According to r²SCAN, NbRu₃Al₂ [P3̄m1] has a frequency of the lowest Γ-point optical mode (negative values denote imaginary frequencies) of 176.6 1/cm.